Calculated properties

According to a photodiode's simulation (drift-diffusion, with HSE06's gap and AMSET on r2SCAN's bands), Sn2TeI2 (R-3m) (wavelength: 630, thickness: 500, diameter: 5, bias: 0, gap: HSE06, bands: semilocal) has a photodiode bandwidth of 9.09 GHz, a quantum efficiency at 630 nm of 100 %, a bandwidth-efficiency product of 9.09 GHz and a saturation current density of 4433.7 A/cm².